Simulation summary

Within r2SCAN with a full core hole, an O atom (neighbours Ga at 1.95 Å (which has 4 O), Zn at 2.05 Å (4 O), Ga at 2.14 Å (3 O), Ga at 2.19 Å (5 O); 2.92 Å from the defect) at an O vacancy (charge 0; the missing O was bonded to 2 Ga and 1 Zn; nearest metals Ga at 1.5 Å, Ga at 1.8 Å, Ga at 3.2 Å, Zn at 3.3 Å and Zn at 3.4 Å) in amorphous In-Ga-Zn oxide (In:Ga:Zn = 1:1:2) (remark: such values missed their lab check; a learned potential made the glass; includes a lasting rearrangement of the glass) is found to have a shift of the onset of the O K-edge absorption (relative to the same atom without the defect) of -0.11 eV and a shift of the centroid of the O K-edge absorption (relative to the same atom without the defect) of -0.26 eV.
interstitial H in amorphous In-W-O with an In/W atomic ratio of 5/1 (165-atom cell, configuration 3) was studied in r2SCAN + transition-state theory (remark: a learned potential made the glass; the activation energy is too high, to judge by measurements on In-Ga-Zn oxides), where its activation energy of the defect's diffusivity (charge +1, 100 to 400 °C) equals 1.13 eV and its log10 of the diffusivity's Arrhenius prefactor in cm²/s (charge +1, 100 to 400 °C) equals -1.8.
Within PBEsol, the band of the symmetric N-C stretch of CH3 bonded to N (one mode per cell) at the reacting site after the step SiMe3(NMe2) → SiMe3* + NMe2* on clean (1̄11) facet of m-ZrO₂ (slab model with a cell area of 1.3 nm²) (remark: such values missed their lab check in r2SCAN+rVV10; the product may have lower forms) is found to have a harmonic wavenumber of 892 cm-1.
Cd diffusion by exchange with a vacancy in nickel monosilicide in #62 (substitutional on the Si site, paired with a Si vacancy, b < a < c setting) was studied in r2SCAN (remark: this method missed its lab check; an upper bound), where its activation energy of diffusion at a fixed vacancy concentration equals 1.44 eV.
Antisite Sb on the Ga sublattice (Sb_{Ga}) in zinc-blende gallium antimonide in #216 (charge state +2) was studied in r2SCAN, where its Bader charge of Sb (one atom 0.0 Å from the defect's centre) equals 0.03 e, its Bader charge of Sb (mean over 4 atoms 2.8 Å from the defect's centre) equals -0.17 e and its Bader charge of Ga (mean over 11 atoms 4.4 Å from the defect's centre) equals 0.31 e.
A C atom (bonded to 3 F and C) of gaseous trifluoroacetic acid (CF3COOH) (isolated molecule) was studied in all-electron r2SCAN ΔSCF on r2SCAN+rVV10 geometries, where its core-level C 1s binding-energy shift (relative to C bonded to 4 H in gaseous CH4) equals 8.17 eV.
Migration of the Au interstitial in rutile germanium dioxide (path: the lowest for long-range travel along one line, charge +1) was studied in r2SCAN (remark: not checked against measurements), where its migration barrier at a hydrostatic volume change of -1.5% equals 0.268 eV, its migration barrier at a hydrostatic volume change of +1.5% equals 0.361 eV, its migration barrier at -2% biaxial strain in the (001) plane equals 0.242 eV, its migration barrier at +2% biaxial strain in the (001) plane equals 0.124 eV, its migration barrier at -1% strain under uniaxial stress along [100] in the most favourable orientation equals 0.370 eV and its migration barrier at +1% strain under uniaxial stress along [100] in the most favourable orientation equals 0.367 eV.
the atomic H adsorbate on the Ti₅Si₃ (0001) facet terminated by both Si and Ti (2.1 H/nm², most stable site) was studied in rev-vdW-DF2 (remark: this method missed its lab check on pure metals), where its adsorption energy (H taken from gaseous ½ H2, negative if exothermic) equals -1.35 eV.
the solution equilibrium [Pt(H₂O)₄]^2+ + C₁₀H₁₂N₂O₈^4- <=> [Pt(C₁₀H₁₂N₂O₈)]^2- + 4 H₂O (water as solvent) (ligand, in any protonation state: ethylenediaminetetraacetate) was studied in LC-ωPBE-D3(BJ)/SMD//B3LYP-D4 with no outer waters (remark: the same calculation in ωB97M-V/SMD missed its lab check; the method's mean absolute error on like measurements is 10.4 log units), where its log10 of the binding constant at 25 °C equals 61.3.
Within r2SCAN+rVV10, F-doped 2H-MoSe₂ (P63/mmc, 6.25% of Se sites substituted, 2.0×10²¹ cm⁻³) (bulk layered crystal, periodic array of neutral dopants, at the undoped r2SCAN+rVV10 lattice, a competing form, site symmetry 3m) (remark: not checked against measurements) is found to have an energy relative to the preferred form with site symmetry m of 0.14 eV, a mean nearest-neighbor distance of F of 2.279 Å, a displacement of F from the lattice site of 0.40 Å and a magnetic moment per dopant of 1 μB.
an interstitial Cu atom in OSG (SiCOH) with two methyl groups per three Si atoms (in charge state 0, mean value across supercells) was studied in HSE06 on r2SCAN geometries (remark: not checked against measurements; the glass is a bond-switching model; charge or spin leaves the guest in some cells; a lower path may be missing), where its barrier to migrate 10 Å from its lowest site equals 1.06 eV.
the reaction CH3N(CH3)CHC(CH3)O* → N(CH3)2* + CH3C(CH)O* on Al/Cu-terminated η2-CuAl(001) (axes b < c < a) was studied in harmonic transition-state theory on rev-vdW-DF2 (remark: this method missed its lab check on barriers), where its log10 of the forward rate constant in s⁻¹ (200 °C) equals 7.1, its log10 of the forward rate constant in s⁻¹ (300 °C) equals 8.2, its log10 of the forward rate constant in s⁻¹ (400 °C) equals 9.0 and its log10 of the backward rate constant in s⁻¹ (300 °C, per site at unit coverages) equals 0.5.
Interstitial W in alpha-Al2O3 in R-3c (net spin 1 μB at charge +3 and 2 μB at charge +2, in a metastable form at charge +3) was studied in DD-r2SCAN (remark: one charge is never the lowest (negative U); the same atoms are lower as another defect; such values missed their lab check), where its emission width at 0 K (electron capture at charge +3) equals 0.78 eV and its emission width at 0 K (hole capture at charge +2) equals 0.77 eV.
Within HSE06 on r2SCAN geometries, a Zn atom (bonded to 5 O at 1.93 to 2.31 Å) in a-InGaZnO (In:Ga:Zn = 2:1:3) (pristine structure from quench run 3) (remark: such values missed their lab check; a learned potential made the glass; the sign means little, as η is near 1) is found to have a quadrupole coupling C_Q of ⁶⁷Zn of -24.6 MHz.
Within r2SCAN, aluminum arsenide in #216 (shear plane (110), shear direction [001], remaining stresses zero) is found to have a lowest phonon frequency (over a small supercell's wavevectors without the translations, negative if imaginary, at 28% shear strain) of 1.88 THz.
Within HSE06 on r2SCAN geometries, an O atom (neighbours Zn at 1.90 Å (which has 3 O), Zn at 1.97 Å (4 O), Zn at 2.02 Å (4 O), Zn at 2.05 Å (4 O); 2.74 Å from the defect) at an O vacancy (charge +2; the missing O was bonded to 1 Ga and 3 Zn; nearest metals Zn at 2.3 Å, Zn at 2.5 Å, Zn at 2.6 Å, Ga at 2.8 Å and Zn at 3.2 Å) in amorphous In-Ga-Zn oxide (In:Ga:Zn = 1:3:6) (remark: such values missed their lab check; a learned potential made the glass; includes a lasting rearrangement of the glass) is found to have a quadrupole coupling C_Q of ¹⁷O of 3.76 MHz and a field-gradient asymmetry η of 0.22.
Within RPBE, a single magnesium adatom on a bare TaC(100) surface (remark: the same calculation in r2SCAN+rVV10 missed its lab check on metal adatoms) is found to have an adsorption energy from the free atom (negative if bound) of -0.663 eV.
The reaction 1/2 I2(g) → I(surface) on I adsorbed on clean ZrN(100), coverage 2.4 nm⁻² (in-plane supercell area: 0.84 nm2) was studied in RPBE//r2SCAN+rVV10 (remark: not checked against measurements), where its mean reaction energy (from zero up to this coverage) equals -1.95 eV and its mean reaction energy (from 1.2 per nm² up to this coverage) equals -1.76 eV.
Within ωB97M-V/C-PCM//B3LYP-D4, the aqueous cleavage of the Si-O bond of SiF-O at a corner of the prism Si6O9, on the edge between its two triangles, whose other corners bear H (a cluster model of SiO2) by water (3 further explicit waters, in pure water, associative path) (remark: this method missed its lab check; the change with temperature is unreliable) is found to have a log10 of the Eyring rate per bond in s⁻¹ (80 °C, in pure water) of 1.7 and a log10 of the Eyring rate per bond in s⁻¹ (160 °C, in pure water) of 2.1.
Within rev-vdW-DF2, the reaction 82/5 CuAl(s) + Cu(dmap)2(g) → 29/15 Cu9Al4(s) + 2/3 Al2O3(s) + 4/3 Al4C3(s) + 2 AlN(s) + 6 CH4(g) (dmap: 1-dimethylamino-2-propoxide) (remark: this method missed its lab check, putting depositions too far uphill) is found to have an electronic reaction energy of -16.67 eV, a reaction free energy with each gas at 1 bar (200 °C) of -20.21 eV, a reaction free energy with each gas at 1 bar (300 °C) of -20.80 eV and a reaction free energy with each gas at 1 bar (400 °C) of -21.41 eV.
Helium trapped by the silicon vacancy in tungsten disilicide in #139 was studied in r2SCAN+rVV10 on rescaled r2SCAN geometries (remark: not checked against measurements), where its log10 of the vacancies per host atom needed to trap half of the He (100 °C) equals -52.9, its log10 of the vacancies per host atom needed to trap half of the He (400 °C) equals -29.6 and its log10 of the vacancies per host atom needed to trap half of the He (800 °C) equals -18.8.
A gain peak (mostly the C-H stretch of CH3 bonded to N; the lower in wavenumber of 2 such) in the infrared difference spectrum (after less before, reacting groups only, field normal to the surface, 20 cm-1 line width) of the step SiMe3(NMe2) → SiMe3* + NMe2* on W(110) with no preadsorbed species (slab model with a cell area of 1.1 nm²) was studied in r2SCAN+rVV10 (remark: such values missed their lab check in r2SCAN+rVV10; the product may have lower forms), where its harmonic wavenumber equals 2863 cm-1.
Within r2SCAN+rVV10, (Nb, N) co-substituted perovskite BaTiO₃ (1 Nb on Ti sites and 1 N on O sites per 8 formula units) (lowest-energy configuration found, zero stress, space group Cm, pseudocubic axes with a ≤ b ≤ c) (remark: not checked against measurements; includes local shifts around the defects) is found to have a mean polar displacement of Ti along a of 0.086 Å, a mean polar displacement of Ti along b of 0.086 Å and a mean polar displacement of Ti along c of 0.152 Å.
A C atom (in C6H14NSi; bonded to H, N and 2 C; one of 2 alike) of reacted SiH3(NiPr2) (split into C6H14NSi (on N and Si), H (on Si) and 2 × H (on N)) on clean β-Si₃N₄(0001) surface (θ = 0.67 nm⁻²) was studied in HSE06 ΔSCF on r2SCAN+rVV10 geometries (remark: not checked against measurements; the surface is metastable, as it has a lower form; other products may be lower), where its core-level C 1s binding-energy shift (relative to C bonded to H, N and 2 C in gaseous SiH3(NiPr2)) equals -0.29 eV.
Within HSE06, a C self-interstitial (Cᵢ) in 3C-silicon carbide in #216 (total magnetic moment 1 μB for q = +1 and 2 μB for q = 0) (remark: the spin is unsure; such energies were too low in their lab check) is found to have a vertical photoionization energy (electron release from charge 0) of 1.02 eV and a vertical emission energy if radiative (hole capture at charge 0) of 1.20 eV.
Within r2SCAN, an In atom (neighbours O at 2.06, 2.08, 2.29 and 2.35 Å; H at 1.75 Å; nearest metal Zn at 3.14 Å; 1.75 Å from the defect) at an O vacancy holding one H (charge -1; as H on metal; the missing O was bonded to 4 In; nearest metals In at 2.1 Å, In at 2.1 Å, In at 2.5 Å, In at 2.6 Å and In at 2.8 Å) in a-InGaZnO (In:Ga:Zn = 3:1:1) (remark: such values missed their lab check, which had only other elements; a learned potential made the glass; it may ionize in a larger cell; metals trap two of the electrons, and in HSE06 such forms are almost never as stable as charge +1; the sign means little, as η is near 1) is found to have a quadrupole coupling C_Q of ¹¹⁵In of 275 MHz and a field-gradient asymmetry η of 0.96.
Within one-shot HSE06 on r2SCAN+rVV10 orbitals and geometries, an unsupported (111) nanosheet comprising 6 cationic layers of orthorhombic Pca21-Hf₀.₅Zr₀.₅O₂ (polar axis c, Hf and Zr in alternate planes, with 1 × (OH⁻ added on the positive face and H⁺ added on the negative face), doped with 1 Ge for Hf per 45 Å² cell, dopants in the middle layers) (remark: not checked against measurements) is found to have a solution energy (taking up rutile GeO2 and giving off monoclinic HfO2) of 1.117 eV per Ge.
atomic H adsorbed on Si-terminated CoSi2(111) precovered with 3.4 acac per nm² (1.49 nm² cell, acac: acetylacetonate) was studied in rev-vdW-DF2 (remark: the surface itself rearranges; the layer rearranges into a lower form than its reference), where its net Bader charge on the adsorbate equals -0.28 e, its work function change on adsorption equals -0.03 eV and its highest harmonic wavenumber of the adsorbate equals 1910 cm-1.
thermal ALD of cobalt films on Co(0001) from Co(CH₂CHCH₂)(CO)₃, with H₂O as the second reactant (doses: 10 Pa for 2 s then 100 Pa for 10 s, with 5 s purges) was studied in a mean-field microkinetic model on rev-vdW-DF2 (worse than guessing on published processes) (remark: this model missed its lab check; may miss an oxide, with no Hubbard U; the model has no sink for the precursor's carbon, so any that stays limits growth; saturation is unsure, as dense layers rebuild the surface; self-limited growth), where its net Co growth per cycle (300 °C) equals 6.7 atoms/nm² and its net Co growth per cycle (400 °C) equals 11 atoms/nm².
Within r2SCAN-D4//ωB97X-D3(BJ), an intermediate minimum on the potential energy surface for the gas-phase ligand exchange IrH₃F₃ + SiH₄ → IrH₄F₂ + SiH₃F (quartet, reactive bonds: old Ir-F and new Si-F only) (remark: not checked against measurements; a species has a lower, rearranged form; strong spin-orbit coupling is left out; a species is a high-lying quartet, not what would really form) is found to have an enthalpy at 298 K relative to the separated reactants of -32.7 kJ/mol.
antipolar orthorhombic (Pbca) Hf0.5Zr0.5O2 with Ca on 6.25% of the cation sites and compensating vacancies on 3.12% of the O sites (clamped to the polar phase's (001) plane at +2% biaxial strain, in its own lowest orientation, one quasi-random Hf15Zr15Ca2O62 cell) was studied in r2SCAN+rVV10, where its effective coordination number of O equals 3.4 and its mean bond length of O equals 2.147 Å.
Within r2SCAN+rVV10//rev-vdW-DF2, the surface reaction SiH₃SiH* → SiH₃* + SiH* on tetragonal MoSi₂(110) (Mo/Si termination) (remark: the same calculation in rev-vdW-DF2 missed its lab check) is found to have an activation barrier from the adsorbed reactant of 0.64 eV.